DFT results

Compound	System	Method	Remark	Stable charge state across the a-InGaZnO$_{4}$ band gap [e]
Ga-site Sn near the a-HfO$_{2}$/a-InGaZnO$_{4}$ interface	1.1 angstroms inside the InGaZnO$_{4}$ (amorphous) from interface 1	r2SCAN	one site in one model; shallow levels aren't counted; a lower state of another sort isn't counted	1
Ge on Si's site near the interface of amorphous SiO2 on amorphous InGaZnO4	2.4 Å into the amorphous SiO2 from interface 2, at a site bonded to 4 O	r2SCAN	one site in one model; shallow levels aren't counted	0.00
extra C atom at an interstitial site near the amorphous Al$_{2}$O$_{3}$/amorphous InGaZnO$_{4}$ interface	0.8 Å into the amorphous InGaZnO4 from interface 1, bonded to 1 Ga + 1 O at charge +2	HSE06	one site in one model; shallow levels aren't counted	2